Nb5Ta4Ti (space group P4/mmm); DFT (r2SCAN); ρ × λ (worst axis): 11.9 ×10⁻¹⁶ Ω m²
Sn6Ag6Ba (space group Immm); DFT (r2SCAN); ρ × λ (worst axis): 21.2 ×10⁻¹⁶ Ω m²
InNi3As (space group Pmmn); DFT (r2SCAN); ρ × λ (worst axis): 24.8 ×10⁻¹⁶ Ω m²
Ga9Zn2La3 (space group Immm); DFT (r2SCAN); ρ × λ (worst axis): 25.5 ×10⁻¹⁶ Ω m²
Ru4MnTa5 (space group P4/mmm); DFT (r2SCAN); ρ × λ (worst axis): 17.0 ×10⁻¹⁶ Ω m²
Ag2RhLa8 (space group C2/m); DFT (r2SCAN); ρ × λ (worst axis): 34.2 ×10⁻¹⁶ Ω m²
ZnSrSi (space group P-6m2); DFT (r2SCAN); ρ × λ (worst axis): 51.8 ×10⁻¹⁶ Ω m²
Ga3ZnTi5 (space group P6_3/mcm); DFT (r2SCAN); ρ × λ (worst axis): 48.0 ×10⁻¹⁶ Ω m²
Au2RhMg6 (space group P-3m1); DFT (r2SCAN); ρ × λ (worst axis): 13.1 ×10⁻¹⁶ Ω m²
Pd8CaBa3 (space group R3m); DFT (r2SCAN); ρ × λ (worst axis): 46.9 ×10⁻¹⁶ Ω m²
Fe4VTi5 (space group P4/mmm); DFT (r2SCAN); ρ × λ (worst axis): 46.5 ×10⁻¹⁶ Ω m²
Au4Mg7Ca3 (space group C2/m); DFT (r2SCAN); ρ × λ (worst axis): 25.2 ×10⁻¹⁶ Ω m²